CuPN2 [I-42d]
functional: the study of doping limits (r²SCAN+rVV10, against HSE06's band edges)
p-type doping limit above the VBM: -1.28 eV
n-type doping limit below the conduction band minimum: 2.21 eV